Relaxed structures from a DFT study of Ge on Au's site at the 1/2⟨110⟩ 60° dislocation in Au (Fm-3m)

They can include metastable forms and reference structures, such as a clean host or a free molecule. Learned potentials proposed many of the starting structures, and made any amorphous part.

The defect in the dipole's cell (Au629Ge), relaxed in PBEsol with the first 429 atoms held:
630
Lattice="43.9403 0 -0.7218 1.2405 28.2963 0.7132 0 0 8.6613" pbc="T T T"
Au 20.598 1.246 -0.286
Au 27.482 3.318 -0.309
Au 32.586 3.256 -0.284
Au 22.343 3.484 -0.265
Au 42.462 10.467 -0.264
Au 44.093 12.923 -0.321
Au 37.706 3.279 -0.156
Au 29.203 5.614 -0.243
Au 34.266 5.583 -0.192
Au 24.117 5.735 -0.234
Au 30.933 7.942 -0.177
Au 25.957 8.037 -0.189
Au 40.888 8.031 -0.162
Au 41.219 1.049 -0.068
Au 39.33 5.637 -0.109
Au 35.922 7.942 -0.146
Au 42.842 3.41 -0.025
Au 21.354 15.452 0.074
Au 19.93 20.302 0.224
Au 3.418 10.666 0.269
Au 1.867 8.208 0.388
Au 1.799 15.387 0.369
Au 20.11 27.293 0.397
Au 0.494 5.775 0.713
Au 44.384 24.811 0.692
Au 2.457 1.239 0.805
Au 4.097 3.591 0.917
Au 23.183 1.144 1.118
Au 7.662 1.351 1.085
Au 30.035 3.273 1.136
Au 18.012 1.334 1.193
Au 12.848 1.4 1.218
Au 35.143 3.259 1.212
Au 24.919 3.391 1.15
Au 19.751 3.582 1.217
Au 31.735 5.588 1.218
Au 26.666 5.664 1.198
Au 21.545 5.822 1.233
Au 5.761 5.899 1.224
Au 43.357 8.107 1.224
Au 40.011 10.398 1.245
Au 41.647 12.837 1.196
Au 43.294 15.285 1.17
Au 38.634 0.983 1.28
Au 9.334 3.659 1.262
Au 14.542 3.7 1.284
Au 36.798 5.597 1.295
Au 16.305 5.97 1.303
Au 33.429 7.931 1.283
Au 28.44 7.978 1.257
Au 38.409 7.977 1.301
Au 23.492 8.119 1.263
Au 18.646 8.322 1.307
Au 25.274 10.454 1.323
Au 43.805 1.14 1.448
Au 40.27 3.332 1.357
Au 41.872 5.698 1.374
Au 11.007 5.981 1.366
Au 9.122 8.33 1.445
Au 13.89 8.419 1.369
Au 20.42 10.669 1.357
Au 15.572 10.831 1.417
Au 22.11 13.006 1.426
Au 10.721 10.801 1.496
Au 12.356 13.234 1.533
Au 17.24 13.196 1.471
Au 18.917 15.545 1.533
Au 4.005 22.616 1.545
Au 2.067 27.171 1.468
Au 5.866 10.718 1.619
Au 7.485 13.149 1.627
Au 9.132 15.587 1.625
Au 14.023 15.634 1.564
Au 20.619 17.889 1.6
Au 10.79 18.008 1.618
Au 15.715 18.008 1.606
Au 7.477 20.34 1.625
Au 12.456 20.394 1.639
Au 9.081 22.722 1.625
Au 5.604 24.982 1.56
Au 7.237 27.334 1.633
Au 4.296 8.295 1.67
Au 4.246 15.476 1.737
Au 5.88 17.917 1.686
Au 2.531 20.204 1.712
Au 17.445 20.357 1.665
Au 14.144 22.739 1.703
Au 19.211 22.674 1.725
Au 10.732 25.063 1.705
Au 0.971 10.565 1.813
Au 2.598 13.026 1.765
Au 0.98 17.745 1.847
Au 20.953 24.951 1.775
Au 15.841 25.058 1.786
Au 22.688 27.201 1.808
Au 12.407 27.382 1.825
Au 17.54 27.356 1.858
Au 43.414 27.073 2.108
Au 1.488 3.501 2.22
Au 3.093 5.848 2.314
Au 5.052 1.319 2.366
Au 20.598 1.246 2.601
Au 10.262 1.38 2.627
Au 27.482 3.318 2.578
Au 32.586 3.256 2.603
Au 22.343 3.484 2.622
Au 6.723 3.623 2.591
Au 29.203 5.614 2.644
Au 42.462 10.467 2.623
Au 44.093 12.923 2.566
Au 44.024 20.101 2.555
Au 15.429 1.388 2.66
Au 37.706 3.279 2.731
Au 11.938 3.695 2.737
Au 17.148 3.66 2.698
Au 34.266 5.583 2.695
Au 24.117 5.735 2.653
Au 18.942 5.908 2.709
Au 30.933 7.942 2.711
Au 35.922 7.942 2.741
Au 25.957 8.037 2.698
Au 40.888 8.031 2.725
Au 21.054 8.219 2.725
Au 41.219 1.049 2.819
Au 39.33 5.637 2.779
Au 8.383 5.939 2.796
Au 13.651 5.997 2.784
Au 11.514 8.386 2.846
Au 16.263 8.397 2.781
Au 22.843 10.556 2.78
Au 17.998 10.77 2.828
Au 42.842 3.41 2.863
Au 13.146 10.839 2.897
Au 19.678 13.114 2.891
Au 14.798 13.238 2.943
Au 1.439 22.538 2.922
Au 3.031 24.902 2.941
Au 6.713 8.3 2.967
Au 8.297 10.752 2.992
Au 9.92 13.196 3.019
Au 21.354 15.452 2.961
Au 11.576 15.624 3.033
Au 16.472 15.608 2.99
Au 18.173 17.963 3.049
Au 6.548 22.679 3.028
Au 4.653 27.264 2.984
Au 5.044 13.1 3.134
Au 6.69 15.538 3.118
Au 8.333 17.971 3.086
Au 13.252 18.023 3.052
Au 4.998 20.283 3.091
Au 19.93 20.302 3.111
Au 9.963 20.378 3.069
Au 14.952 20.387 3.098
Au 11.613 22.74 3.112
Au 8.168 25.039 3.072
Au 3.418 10.666 3.156
Au 3.428 17.845 3.199
Au 16.676 22.719 3.165
Au 18.393 25.019 3.232
Au 13.289 25.069 3.204
Au 9.827 27.364 3.191
Au 1.867 8.208 3.275
Au 1.799 15.387 3.256
Au 20.11 27.293 3.284
Au 14.975 27.384 3.3
Au 0.494 5.775 3.6
Au 44.384 24.811 3.579
Au 2.457 1.239 3.692
Au 4.097 3.591 3.804
Au 23.183 1.144 4.005
Au 7.662 1.351 3.972
Au 30.035 3.273 4.023
Au 24.919 3.391 4.037
Au 18.012 1.334 4.08
Au 12.848 1.4 4.105
Au 35.143 3.259 4.099
Au 19.751 3.582 4.104
Au 9.334 3.659 4.149
Au 31.735 5.588 4.105
Au 26.666 5.664 4.085
Au 21.545 5.822 4.12
Au 5.761 5.899 4.111
Au 28.44 7.978 4.144
Au 43.357 8.107 4.111
Au 40.011 10.398 4.132
Au 41.647 12.837 4.083
Au 43.294 15.285 4.057
Au 38.634 0.983 4.167
Au 40.27 3.332 4.244
Au 14.542 3.7 4.171
Au 36.798 5.597 4.182
Au 16.305 5.97 4.191
Au 33.429 7.931 4.17
Au 38.409 7.977 4.188
Au 23.492 8.119 4.15
Au 18.646 8.322 4.194
Au 25.274 10.454 4.21
Au 20.42 10.669 4.245
Au 43.805 1.14 4.335
Au 41.872 5.698 4.261
Au 11.007 5.981 4.253
Au 9.122 8.33 4.332
Au 13.89 8.419 4.257
Au 15.572 10.831 4.304
Au 22.11 13.006 4.313
Au 10.721 10.801 4.383
Au 12.356 13.234 4.42
Au 17.24 13.196 4.358
Au 18.917 15.545 4.42
Au 4.005 22.616 4.433
Au 5.604 24.982 4.447
Au 2.067 27.171 4.355
Au 5.866 10.718 4.506
Au 7.485 13.149 4.514
Au 9.132 15.587 4.512
Au 14.023 15.634 4.451
Au 20.619 17.889 4.487
Au 10.79 18.008 4.505
Au 15.715 18.008 4.493
Au 7.477 20.34 4.512
Au 12.456 20.394 4.526
Au 9.081 22.722 4.512
Au 7.237 27.334 4.52
Au 4.296 8.295 4.557
Au 4.246 15.476 4.624
Au 5.88 17.917 4.573
Au 2.531 20.204 4.599
Au 17.445 20.357 4.552
Au 14.144 22.739 4.59
Au 19.211 22.674 4.612
Au 10.732 25.063 4.592
Au 0.971 10.565 4.7
Au 2.598 13.026 4.652
Au 0.98 17.745 4.734
Au 20.953 24.951 4.662
Au 15.841 25.058 4.673
Au 22.688 27.201 4.695
Au 12.407 27.382 4.712
Au 17.54 27.356 4.746
Au 43.414 27.073 4.996
Au 1.488 3.501 5.107
Au 3.093 5.848 5.201
Au 5.052 1.319 5.253
Au 44.024 20.101 5.442
Au 20.598 1.246 5.488
Au 10.262 1.38 5.514
Au 15.429 1.388 5.547
Au 27.482 3.318 5.465
Au 32.586 3.256 5.49
Au 22.343 3.484 5.51
Au 6.723 3.623 5.478
Au 29.203 5.614 5.531
Au 24.117 5.735 5.54
Au 42.462 10.467 5.51
Au 44.093 12.923 5.453
Au 37.706 3.279 5.618
Au 11.938 3.695 5.624
Au 17.148 3.66 5.586
Au 34.266 5.583 5.582
Au 18.942 5.908 5.596
Au 30.933 7.942 5.598
Au 35.922 7.942 5.628
Au 25.957 8.037 5.586
Au 40.888 8.031 5.612
Au 21.054 8.219 5.612
Au 41.219 1.049 5.706
Au 39.33 5.637 5.666
Au 8.383 5.94 5.683
Au 13.651 5.997 5.671
Au 11.514 8.386 5.733
Au 16.263 8.397 5.668
Au 22.843 10.556 5.667
Au 17.998 10.77 5.715
Au 42.842 3.41 5.75
Au 13.145 10.839 5.784
Au 19.678 13.114 5.778
Au 14.798 13.238 5.83
Au 21.354 15.452 5.848
Au 1.439 22.538 5.809
Au 3.031 24.902 5.828
Au 6.713 8.3 5.855
Au 8.297 10.752 5.879
Au 9.92 13.196 5.906
Au 11.576 15.624 5.92
Au 16.472 15.608 5.877
Au 13.252 18.023 5.939
Au 18.173 17.963 5.936
Au 6.548 22.679 5.916
Au 4.653 27.264 5.871
Au 3.418 10.666 6.043
Au 5.044 13.1 6.021
Au 6.69 15.538 6.005
Au 8.333 17.971 5.973
Au 4.998 20.283 5.978
Au 19.93 20.302 5.998
Au 9.963 20.378 5.956
Au 14.952 20.387 5.985
Au 11.613 22.74 5.999
Au 8.168 25.039 5.959
Au 1.799 15.387 6.143
Au 3.428 17.845 6.086
Au 16.676 22.719 6.052
Au 18.393 25.019 6.119
Au 13.289 25.069 6.091
Au 9.827 27.364 6.078
Au 1.867 8.208 6.162
Au 20.11 27.293 6.171
Au 14.975 27.384 6.187
Au 0.494 5.775 6.487
Au 44.384 24.811 6.466
Au 2.457 1.239 6.579
Au 4.097 3.591 6.692
Au 23.183 1.144 6.893
Au 7.662 1.351 6.859
Au 30.035 3.273 6.91
Au 24.919 3.391 6.925
Au 43.294 15.285 6.944
Au 18.012 1.334 6.968
Au 12.848 1.4 6.992
Au 35.143 3.259 6.987
Au 19.751 3.582 6.991
Au 9.334 3.659 7.037
Au 31.735 5.588 6.992
Au 26.666 5.664 6.973
Au 21.545 5.822 7.007
Au 5.761 5.899 6.998
Au 28.44 7.978 7.031
Au 23.492 8.119 7.038
Au 43.357 8.107 6.999
Au 40.011 10.398 7.019
Au 41.647 12.837 6.971
Au 38.634 0.983 7.053
Au 40.27 3.332 7.131
Au 14.542 3.7 7.058
Au 36.798 5.597 7.069
Au 41.872 5.698 7.149
Au 11.007 5.981 7.14
Au 16.305 5.97 7.078
Au 33.429 7.931 7.057
Au 38.409 7.977 7.075
Au 18.646 8.322 7.081
Au 13.89 8.419 7.144
Au 25.274 10.454 7.098
Au 20.42 10.669 7.131
Au 43.805 1.14 7.223
Au 9.122 8.33 7.219
Au 15.572 10.831 7.191
Au 22.11 13.006 7.2
Au 17.24 13.196 7.245
Au 2.067 27.171 7.242
Au 10.721 10.801 7.27
Au 12.356 13.234 7.307
Au 18.917 15.545 7.307
Au 14.023 15.634 7.338
Au 4.005 22.616 7.32
Au 5.604 24.982 7.334
Au 4.296 8.295 7.444
Au 5.866 10.718 7.393
Au 7.485 13.149 7.402
Au 9.132 15.587 7.399
Au 20.619 17.889 7.374
Au 10.79 18.008 7.392
Au 15.715 18.008 7.38
Au 7.477 20.34 7.399
Au 12.456 20.394 7.413
Au 17.445 20.357 7.439
Au 9.081 22.722 7.399
Au 7.237 27.334 7.407
Au 2.598 13.026 7.539
Au 4.246 15.476 7.511
Au 5.88 17.917 7.461
Au 2.531 20.204 7.486
Au 14.144 22.739 7.477
Au 19.211 22.674 7.499
Au 20.953 24.951 7.549
Au 10.732 25.063 7.479
Au 0.971 10.565 7.586
Au 0.98 17.745 7.621
Au 15.841 25.058 7.56
Au 22.688 27.201 7.582
Au 12.407 27.382 7.599
Au 17.54 27.356 7.633
Au 43.414 27.073 7.883
Au 1.488 3.502 7.994
Au 5.052 1.319 8.14
Au 3.093 5.848 8.088
Au 44.024 20.101 8.33
Au 10.262 1.38 8.401
Au 15.429 1.388 8.434
Au 6.723 3.623 8.365
Au 11.938 3.695 8.511
Au 17.148 3.66 8.472
Au 18.942 5.908 8.483
Au 21.054 8.219 8.499
Au 8.383 5.939 8.569
Au 13.651 5.997 8.558
Au 11.514 8.386 8.62
Au 16.263 8.397 8.555
Au 22.843 10.556 8.554
Au 17.998 10.77 8.602
Au 6.713 8.3 8.741
Au 13.146 10.839 8.671
Au 19.678 13.114 8.665
Au 14.798 13.238 8.717
Au 1.439 22.538 8.695
Au 3.031 24.902 8.715
Au 8.297 10.752 8.766
Au 9.92 13.196 8.793
Au 11.576 15.624 8.807
Au 16.472 15.608 8.764
Au 13.252 18.023 8.826
Au 18.173 17.963 8.823
Au 9.963 20.378 8.843
Au 6.548 22.679 8.802
Au 8.168 25.039 8.846
Au 4.653 27.264 8.757
Au 5.044 13.1 8.908
Au 6.69 15.538 8.892
Au 8.333 17.971 8.86
Au 4.998 20.283 8.865
Au 14.952 20.387 8.872
Au 11.613 22.74 8.886
Au 16.676 22.719 8.939
Au 3.428 17.845 8.973
Au 18.393 25.019 9.006
Au 13.289 25.069 8.977
Au 9.827 27.364 8.965
Au 14.975 27.384 9.074
Au 30.899 0.942 -0.377
Au 25.764 1.049 -0.357
Au 36.044 0.956 -0.277
Au 37.558 10.347 -0.158
Au 39.203 12.779 -0.188
Au 40.848 15.215 -0.202
Au 42.472 17.648 -0.219
Au 32.637 10.304 -0.129
Au 27.72 10.376 -0.125
Au 29.422 12.731 -0.066
Au 34.317 12.699 -0.107
Au 35.976 15.125 -0.094
Au 37.597 17.57 -0.065
Au 24.541 12.894 -0.036
Au 31.1 15.102 -0.021
Au 26.217 15.23 0.034
Au 32.749 17.512 0.011
Au 39.171 20.02 -0.031
Au 27.901 17.573 0.096
Au 23.053 17.79 0.144
Au 29.661 19.942 0.134
Au 34.337 19.943 0.068
Au 32.208 22.309 0.145
Au 37.495 22.381 0.126
Au 24.845 20.126 0.201
Au 26.912 22.435 0.224
Au 33.929 24.619 0.188
Au 28.711 24.687 0.239
Au 21.756 22.605 0.272
Au 39.15 24.697 0.324
Au 23.526 24.861 0.305
Au 30.445 26.94 0.266
Au 35.607 26.939 0.291
Au 25.272 27.099 0.328
Au 40.819 27 0.545
Au 42.773 22.468 0.58
Au 33.466 0.94 1.093
Au 28.335 0.978 1.066
Au 30.175 10.326 1.317
Au 35.101 10.312 1.305
Au 36.761 12.733 1.301
Au 38.41 15.17 1.301
Au 40.025 17.601 1.314
Au 41.594 20.022 1.27
Au 31.869 12.698 1.358
Au 26.978 12.797 1.392
Au 33.54 15.091 1.388
Au 35.173 17.522 1.424
Au 28.656 15.145 1.453
Au 23.786 15.342 1.499
Au 30.327 17.501 1.505
Au 36.756 19.991 1.481
Au 25.479 17.679 1.567
Au 32.001 19.9 1.576
Au 27.256 20.021 1.618
Au 34.876 22.338 1.562
Au 29.556 22.363 1.629
Au 31.325 24.627 1.646
Au 22.4 20.223 1.66
Au 40.112 22.418 1.687
Au 24.322 22.52 1.695
Au 36.538 24.66 1.659
Au 26.114 24.763 1.715
Au 33.022 26.921 1.705
Au 27.859 27.008 1.738
Au 38.205 26.969 1.83
Au 41.772 24.727 1.986
Au 30.898 0.941 2.51
Au 25.763 1.051 2.529
Au 36.043 0.956 2.611
Au 37.558 10.347 2.729
Au 39.203 12.779 2.7
Au 40.849 15.215 2.685
Au 42.473 17.648 2.667
Au 32.637 10.305 2.758
Au 27.719 10.375 2.761
Au 29.42 12.728 2.821
Au 34.319 12.691 2.777
Au 35.976 15.123 2.791
Au 37.594 17.571 2.821
Au 24.541 12.894 2.851
Au 31.097 15.091 2.868
Au 26.218 15.231 2.921
Au 32.756 17.474 2.91
Au 39.175 20.02 2.852
Au 27.9 17.573 2.984
Au 23.055 17.791 3.032
Au 29.629 19.939 3.036
Au 34.38 19.932 2.973
Au 32.223 22.333 3.036
Au 37.497 22.378 3.013
Au 24.845 20.127 3.091
Au 26.921 22.43 3.108
Au 33.933 24.624 3.075
Au 28.72 24.673 3.12
Au 21.756 22.605 3.159
Au 39.148 24.697 3.211
Au 23.526 24.861 3.192
Au 30.44 26.943 3.157
Au 35.607 26.939 3.179
Au 25.271 27.1 3.214
Au 40.818 26.999 3.431
Au 42.775 22.468 3.467
Au 33.464 0.94 3.98
Au 28.335 0.978 3.956
Au 30.174 10.324 4.204
Au 35.1 10.31 4.194
Au 31.868 12.692 4.247
Au 36.76 12.731 4.188
Au 38.409 15.169 4.188
Au 40.026 17.601 4.199
Au 41.593 20.022 4.159
Au 26.977 12.797 4.279
Au 28.655 15.145 4.34
Au 33.542 15.075 4.273
Au 35.177 17.516 4.315
Au 23.786 15.343 4.386
Au 30.327 17.502 4.393
Au 32.003 19.894 4.438
Au 36.764 19.988 4.376
Au 34.879 22.337 4.445
Au 25.48 17.68 4.456
Au 27.266 20.024 4.515
Au 22.4 20.223 4.549
Au 29.555 22.363 4.521
Au 31.327 24.618 4.534
Au 36.537 24.661 4.546
Au 40.113 22.418 4.573
Au 24.323 22.521 4.581
Au 26.114 24.764 4.598
Au 33.02 26.92 4.593
Au 27.858 27.009 4.62
Au 38.206 26.968 4.717
Au 41.774 24.727 4.873
Au 30.899 0.942 5.398
Au 25.763 1.049 5.416
Au 36.042 0.955 5.497
Au 32.637 10.302 5.646
Au 37.558 10.346 5.616
Au 27.719 10.376 5.649
Au 39.203 12.779 5.586
Au 40.848 15.215 5.572
Au 42.472 17.648 5.555
Au 29.42 12.73 5.709
Au 34.317 12.694 5.667
Au 24.541 12.894 5.737
Au 35.975 15.121 5.68
Au 37.598 17.567 5.71
Au 39.174 20.02 5.743
Au 31.097 15.093 5.756
Au 26.218 15.232 5.807
Au 32.756 17.472 5.795
Au 27.902 17.575 5.872
Au 23.053 17.79 5.919
Au 29.676 19.947 5.945
Au 34.346 19.936 5.872
Au 32.223 22.297 5.929
Au 37.498 22.381 5.899
Au 24.847 20.126 5.975
Au 26.911 22.436 5.994
Au 21.757 22.605 6.046
Au 33.927 24.619 5.959
Au 28.71 24.687 6.002
Au 30.445 26.938 6.042
Au 39.152 24.698 6.097
Au 23.526 24.861 6.079
Au 35.602 26.938 6.066
Au 25.272 27.1 6.101
Au 40.819 27 6.318
Au 42.774 22.468 6.355
Au 28.335 0.976 6.841
Au 33.464 0.94 6.868
Au 41.593 20.022 7.047
Au 30.174 10.325 7.091
Au 35.1 10.313 7.081
Au 31.869 12.694 7.134
Au 36.762 12.731 7.076
Au 38.409 15.169 7.075
Au 40.026 17.601 7.088
Au 26.976 12.795 7.166
Au 28.652 15.142 7.229
Au 33.54 15.087 7.166
Au 35.177 17.52 7.199
Au 23.786 15.342 7.273
Au 30.328 17.508 7.278
Au 25.479 17.678 7.341
Ge 32.004 19.975 7.339
Au 36.757 19.993 7.26
Au 34.885 22.352 7.334
Au 27.261 20.024 7.395
Au 22.401 20.223 7.434
Au 29.514 22.389 7.408
Au 31.326 24.614 7.418
Au 36.541 24.666 7.432
Au 40.112 22.418 7.461
Au 24.32 22.521 7.469
Au 26.113 24.764 7.488
Au 33.021 26.919 7.48
Au 27.857 27.009 7.509
Au 38.208 26.97 7.604
Au 41.773 24.727 7.76
